Simulation summary

* Ag$_{2}$S (silver(I) sulfide) in P2$_{1}$2$_{1}$2$_{1}$, orthorhombic, (001) face, 7.1 Å thick layer: PBEsol+D3 E$_{vac}$ − E$_{VBM}$ 5.15 eV
* SiC in R3m, sheet, 3 layers: HSE (remark: doubtful) E$_{vac}$ − E$_{VBM}$ 4.95 eV [expt.: SiC (cubic, F-43m): ionisation energy = 7 eV (photoemission threshold)]
* CdSn$_{4}$Te$_{5}$(110) surface in I4, tetragonal, 13.9 Å thick layer: r2SCAN+SOC E$_{vac}$ − E$_{VBM}$ 4.39 eV
* PtTeCl2, neutral Te vacancy in a sheet, 32-atom cell: r²SCAN (remark: doubtful) E$_{vac}$ − E$_{VBM}$ 6.96 eV
* Ni2P2O7 in C2/m, (110) surface, 5.0 Å film: GGA-PBEsol (remark: not the ground state) E$_{vac}$ − E$_{VBM}$ 6.44 eV
* KNaZnSe$_{2}$, slab model of the (001) surface, thickness ≈ 8 Å, indices referred to the ordered cell, O substituted for the outermost Se: r²SCAN E$_{vac}$ − E$_{VBM}$ 4.09 eV
* ZnAlPS(11-20) surface in R3m, rhombohedral, 5.7 Å thick layer: DFT-LDA E$_{vac}$ − E$_{VBM}$ 5.84 eV
* W$_{2}$Mo$_{3}$Se$_{10}$, Te substituting for Se (site 2 of 5) in a sheet, substituted fraction x = 1/20: HISS (remark: doubtful) E$_{vac}$ − E$_{VBM}$ 5.66 eV
* BaAl$_{2}$S$_{4}$ (barium thioaluminate), slab model of the (100) surface, thickness ≈ 8 Å, indices referred to the ordered cell, Te substituted for the outermost S: optB88-vdW E$_{vac}$ − E$_{VBM}$ 5.84 eV
* TiSn4S5Se5, neutral S-on-Se antisite (site 5 of 5) in a sheet, 30-atom cell: r²SCAN (remark: doubtful) E$_{vac}$ − E$_{VBM}$ 6.38 eV
* HfPtS$_{3}$Se, free-standing 2D crystal: GGA-PBEsol (remark: doubtful) E$_{vac}$ − E$_{VBM}$ 6.06 eV
* NaAgN$_{2}$O$_{4}$(100) surface in Fdd2, orthorhombic, 9.6 Å thick layer: TASK E$_{vac}$ − E$_{VBM}$ 5.48 eV